DFT results

compound & symmetry & system & functional & remark & result \\
\hline
Ba2Ag2S2Se & C2/m, monoclinic & - & PBEsol+D3(BJ) & - & computed lowest direct band-gap energy E_dir 1.033 eV \\
RuCu2Al3(110) surface & P4/mmm, tetragonal & 12.8 Å thick film & HSE06 hybrid DFT & - & workfunction 4.7 eV \\
BaPdP(100) surface & I4_1md, tetragonal & 4.4 Å thick film & r2SCAN+SOC & doubtful & near-Fermi-level density of states (DOS, window half-width ≈ 0.2 eV) 0.476 states/eV per atom \\
Y3Sc2Al2N7 & C2/m, monoclinic & S dopant on a N site (next to 3 Al and 3 Y), 1/21 substitution & DFT (PBEsol) & doubtful & substitution energy E_sub 0.2 eV \\
MgBeSi2As2P2 & C2, monoclinic & - & DFT-LDA & doubtful: it includes the strain energy of another functional's geometry & mixing enthalpy with respect to I-4 MgBeSi2As4 and I-4 MgBeSi2P4 5.044 meV/atom \\
Tl2HgGeBr6 & R3, rhombohedral & - & DD-RSH-CAM & - & computed maximum gap around the Fermi energy 1.548 eV; computed occupied-unoccupied gap 1.548 eV \\
Zr5Co2Ga & I4/mcm, tetragonal & - & r2SCAN meta-GGA & - & near-Fermi-level density of states (DOS, window half-width ≈ 0.4 eV) 0.995 states/eV per atom \\
CuInGaTe4 & P222 & - & DFT (PBEsol) & - & mean atomic volume 30 Å³/atom \\